Calculated properties

When the (001) surface of Sc2Rh4InAl in P4/mmm (ending in half a plane of ScIn over 2 Rh) is calculated with DFT-r2SCAN, the perpendicular relaxation of the outermost scandium atoms away from the slab's central plane is -0.30 Å and the perpendicular relaxation of the outermost indium atoms away from the slab's central plane is -0.02 Å.

We ran DFT-r2SCAN on the (010) surface of wurtz-stannite CdAg2GeS4 (top layer Ag2S2, then GeS) and found that its perpendicular relaxation of the outermost silver atoms away from the slab's central plane is -0.55 Å and its perpendicular relaxation of the outermost sulfur atoms away from the slab's central plane is 0.13 Å.